Simulation summary

- potassium cobalt hafnium selenide KCoHfSe3 (P21/m): HSE06 calculated E_gap 1.16 eV
- potassium ruthenium oxide KRu2O6 (P-31m): r²SCAN E_f -1.19 eV/atom
- La-Y-Mg compound LaY2Mg (P4mm): r²SCAN ρλ figure of merit along the worst transport axis 61.5 ×10⁻¹⁶ Ω m²
- magnesium chromium nitride Mg2CrN3 (Cmc21): r²SCAN electron effective mass along the b axis 1.1 mₑ, effective electron mass in the c direction 2.2 mₑ, electron m* (∥ a) 2.9 mₑ